Simulation summary

| crystal | space group | system | theory | remark | result |
|---|---|---|---|---|---|
| magnesium monoxide (MgO) | No. 225 | palladium at the magnesium position (Pd_Mg), lowest formation energy configuration for each q | DD-r²SCAN | not checked against measurements | Ω_rel at q = 0 5.6 Å3 |
| elementary step Al(CH2CHCH2)I* → Al(CH2CHCH2)* + I* at the Al/Co-terminated (110) surface of CoAl | - | - | r²SCAN+rVV10//rev-vdW-DF2 | the same calculation in rev-vdW-DF2 missed its lab check; the slab's lower magnetic state isn't used | transition-state energy relative to the adsorbed reactant 0.09 eV |
| amorphous Ga-Zn-O with Ga:Zn = 2:1 | - | Ga atom (neighbours O at 1.82, 1.84 and 1.93 Å; H at 1.60 Å; nearest metal Ga at 2.71 Å; 1.6 Å from the defect) at an O vacancy holding one H (charge 0; as H on metal; the missing O was bonded to 3 Ga; nearest metals Ga at 1.6 Å, Ga at 2.1 Å, Ga at 2.1 Å, Zn at 3.4 Å and Ga at 3.5 Å) | LAK on r²SCAN geometries | a learned potential made the glass; this form is never the stable one in HSE06 | s-like net spin within the atom's PAW radius 0.040 electrons; p contribution to the atom's net spin in its projector augmented-wave (PAW) sphere 0.043 electrons; d contribution to the atomic spin moment inside the PAW sphere 0.003 electrons |
| NiSi2 | Fm-3m | interstitial F | r²SCAN | the real crystal may never be dilute in its defects | Ω_rel (supercell size: 192 sites) 6.1 Å3; shortest defect–Si distance 2.35 angstrom; Q_Bader(F), defect atom -0.89 e |
| the aqueous reaction SiHF2(GeH3) + H2O → SiF2(OH)(GeH3) + H2 | - | undissociated molecules at 1 mol/L in pure water, no explicit solvent | DLPNO-CCSD(T)/CBS//B3LYP-D4 plus ωB97M-V/SMD solvation | checked against only a few measurements | ΔG of reaction (25 °C) -93.3 kJ mol⁻¹ |
| the reaction H2* → 2 H* on Ir(111) precovered with 9.7 O per nm² | - | 1.03 nm² cell | r²SCAN+rVV10//rev-vdW-DF2 | the same calculation in rev-vdW-DF2 missed its lab check on clean surfaces' barriers; the barrier may be too high, as the path starts above the reactants' lowest state; a stray imaginary mode, so a lower structure may lie near; the layer rearranges into a higher form than its reference, and a lower one may exist; the search may have missed a lower arrangement of the layer; DFT didn't follow the whole path; the clean surface's value is doubtful | transition-state destabilization relative to the clean surface, both energies referenced to the gas (positive = less stable) 0.33 eV |
| isolated Cr⁰–Tl⁰ atom pair | - | lowest electronic state found, classical scattering, repulsive part of the potential, vs. center-of-mass energy | scalar-relativistic CCSD(T) | not checked against measurements; less sure, as one determinant describes the pair poorly | momentum-transfer cross section at 100 eV 4.85 Å² |
| indium-doped wurtzite AlN, 25% of cation sites, column-ordered along the c direction | - | stress-free Al36In12N48 supercell, coherent polarization reversal via the layered hexagonal structure | r²SCAN | the same calculation in r2SCAN+rVV10 missed its lab check; real films switch at far lower fields | theoretical intrinsic coercivity from the steepest slope of the polarization-reversal path, forward 40.5 MV/cm; backward-switching intrinsic Ec, from the steepest gradient of the energy–polarization path 40.5 MV/cm |
| dissociative electron ionisation of an isolated AlH2(OH2) molecule into AlH(OH2)⁺, atomic hydrogen and 2 outgoing electrons | - | - | B2GP-PLYP-D3(BJ)//ωB97X-D3(BJ) | not checked against measurements | thermochemical threshold Eth(0 K) 8.98 eV |
| H2 on hydroxylated β-phase Ga2O3(010), 5.8 terminal and 5.8 bridging OH per nm² | - | non-dissociative adsorption, θ = 0.73 nm⁻² | r²SCAN+rVV10 | not checked against measurements | binding energy to the surface (negative if bound) -0.12 eV |
| wurtzite GaN with Sc on 16.7% of the cation sites | - | (0001) film at +2% biaxial strain, one quasi-random Ga40Sc8N48 cell, uniform polarization reversal through the layered hexagonal structure | GGA-PBEsol | - | half the switched polarization along c 117.5 μC cm⁻² |
| Hf(MeCp)2Me(OMe) adsorbed on amorphous SiO2 with 4.1 F per nm² | - | non-dissociative adsorption, θ = 0.69 nm⁻² | rev-vdW-DF2//r²SCAN+rVV10 | not checked against measurements; partly dissociated, with a bond stretched by over 18%; one small patch, and a learned potential made the glass; the surface is metastable, as it has a lower form | binding energy to the surface (negative if bound) -0.62 eV |
| hydroxyl-covered monoclinic HfO2(-111) with OH densities of 2.3 nm⁻² (terminal) and 2.3 nm⁻² (bridging) | - | surface O atom (bonded to H and Hf, and to Al of the adsorbate; 0.1 Å above the adsorbate-free surface's top heavy atom) beside the adsorbed product of the step O-H* + AlEt3 → O-AlEt2* + C2H6, adsorbed at an areal density of 0.76/nm² | HSE06 ΔSCF on r²SCAN+rVV10 geometries | its lab check passed, but had no case like this; the product may have lower forms | O 1s BE (vs. E_vac of the adsorbate-free surface, one-point calibration to experiment) 537.07 eV; binding energy offset of the oxygen 1s photoemission peak from the substrate's own peak 1.87 eV |
| gaseous Ru(CNMe)⁻ | - | doublet, anion of: (methyl isocyanide)ruthenium | ωB97X-D3(BJ) | - | vibrational zero-point energy 1.259 eV; lowest normal-mode frequency (harmonic) 74 cm-1; ω_max (harmonic) 3066 cm-1 |
| ZnS | F-43m | intrinsic stacking fault on (111), with 2×10²⁰ free holes per cm³ | LDA on r²SCAN geometries | not checked against measurements | fault energy per unit area 16.5 mJ/m² |
| 3C-carborundum | No. 216 | oxygen–vacancy complex (O_C–V_C), lowest formation energy configuration for each q | r²SCAN | not checked against measurements | minimum eigenvalue of the elastic dipole tensor P(q = +1), electron chemical potential at the VBM (positive for a defect that expands the host) -25.6 eV; middle principal elastic dipole moment at charge +1, Fermi level at VBM (sign convention: positive expands the crystal) -1.3 eV; largest elastic dipole eigenvalue at charge +1, Fermi energy at the valence-band maximum (positive if the lattice expands) 17.7 eV |